Simulation summary

## dissociative ionization of gaseous TiCl₄(NH₃) to TiCl₄⁺ + NH₃ + 2e⁻ by electron impact
CCSD(T)//ωB97X-D3(BJ) results
remark: not checked against measurements; some of this molecule's thresholds have a large triples correction
0 K thermochemical threshold energy: 12.05 eV